Computed values

## amorphous gallium zinc oxide with an atomic Ga:Zn ratio of 1:5, Zn atom (bonded to 3 O; to 4 O without the defect; 1.53 Å from the defect) at an O vacancy (charge 0; the missing O was bonded to 1 Ga and 2 Zn; nearest metals Ga at 1.5 Å, Zn at 1.5 Å, Zn at 2.2 Å, Zn at 3.2 Å and Zn at 3.6 Å)
r2SCAN results
remark: not checked against measurements; a learned potential made the glass; with the core hole its sign may differ
initial-state Zn 1s core-level shift (CLS) from the mean Zn binding energy in the defect-free film: 0.45 eV
initial-state zinc 1s core-electron binding energy minus that of the same atom without the defect: 0.90 eV